DFT results

HoCoGe2 [Cmcm], (110) surface | RPBE | carbon adsorption energy calculated with the RPBE functional: 2.20 eV | DFT-RPBE CH3 adsorption energy: 0.53 eV | E_ads(C) − E_ads(CH3) (RPBE): 1.67 eV
L21 Ni2MnGa, (110)-oriented surface | RPBE | carbon adsorption energy calculated with the RPBE functional: 1.82 eV | oxygen adsorption energy calculated with the RPBE functional: -0.20 eV | DFT-RPBE ΔΔE_ads(C − O): 2.02 eV
D019 Ni3Sn, (0001)-oriented surface | RPBE | carbon adsorption energy calculated with the RPBE functional: 2.51 eV | oxygen adsorption energy calculated with the RPBE functional: 0.71 eV | DFT-RPBE ΔΔE_ads(C − O): 1.80 eV
Pd4GaAl3 [R3], (10-11) surface, slab: large | RPBE | carbon adsorption energy calculated with the RPBE functional: 3.83 eV | DFT-RPBE CH3 adsorption energy: 0.74 eV | E_ads(C) − E_ads(CH3) (RPBE): 3.09 eV